Crystal; Case; Functional; Heat of formation [eV atom⁻¹]
AlCdInSe₄; two-dimensional (2D) nanosheet; SevenNet-0 (machine-learned potential); -0.62